First-principles data

Task: estimate the r2SCAN meta-GGA result for orthorhombic CeTa3O9 [Pmmm, No. 47].
Answer: calculated density 7.53 g/cm3, ΔE vs. competing phases 9 meV/atom and cohesive energy per atom 7.39 eV/atom

Q: What does HSE06 hybrid DFT give for hexagonal KMg(CO3)F [P-6c2, No. 188]?
A: The formation enthalpy is -2.4 eV/atom.